Calculated properties

BaDyCo4O7 in Cmc21 by r²SCAN+U -> ΔE_f -2.05 eV/atom
orthorhombic Y2Cu in No. 62 by r2SCAN -> ΔE_f -0.16 eV/atom
monoclinic CaGe2NbO7 in No. 5 by r2SCAN -> ΔE_f -2.38 eV/atom
LiAgHgI4 in I-4 by r²SCAN+rVV10 -> ΔE_f -0.60 eV/atom
olshanskyite (Ca2[B3O3(OH)6](OH)·3H2O) by r2SCAN -> ΔE_f -1.77 eV/atom
tetragonal SrLaMg2 in No. 123 by r2SCAN -> ΔE_f -0.08 eV/atom
orthorhombic HfCrCo in No. 74 by r2SCAN -> ΔE_f -0.11 eV/atom
monoclinic Ba2(O2)F2 in No. 14 by r2SCAN -> ΔE_f -3.04 eV/atom